rev-vdW-DF2 run on dissociation of adsorbed N2O into adsorbed NO and N on CH2CHCHCH2-precovered Mo(110) (1.8 CH2CHCHCH2 per nm²), slab cell with a surface area of 1.12 nm² (remark: this method missed its lab check on clean surfaces' barriers; the layer rearranges into a lower form than its reference; the layer has a lower arrangement that the search missed; the layer rearranges into a higher form than its reference, and a lower one may exist) finished: reverse activation barrier from the separately adsorbed products = 2.72 eV
r²SCAN+rVV10//rev-vdW-DF2 run on dissociation of adsorbed HCOOH into adsorbed HCOO and H on C2H5-precovered Ru(10-15) (5.9 C2H5 per nm²), slab cell with a surface area of 1.35 nm² (remark: the same calculation in rev-vdW-DF2 missed its lab check on clean surfaces' barriers; the layer rearranges into a lower form than its reference; the layer rearranges into a higher form than its reference, and a lower one may exist; the layer has a lower arrangement that the search missed; the search may have missed a lower arrangement of the layer) finished: reverse activation barrier from the separately adsorbed products = 1.63 eV